TaSi7C8 [R3m] / PET-OMat-S (machine-learned potential) / elastic constant C44 85.84 GPa
Mo2SSe3 [P-3m1] / PBE+D3(BJ) / lattice constant a 3.244 Å / lattice constant c 25.14 Å / density 6.679 g/cm³ / mean distance to the nearest neighbour 2.486 Å
CoPtCu [P3m1], +1.6% (0001) biaxial strain / LDA / density of states within about 0.2 eV of the Fermi level 0.989 states/eV per atom / mean Fermi velocity 3.475 10⁵ m/s / spin polarisation near the Fermi level -62.19 % / largest spin moment on one atom 1.703 μB
HfGeO4 [P-4m2] / GW (G₀W₀@PBE) / calculated band gap 2.06 eV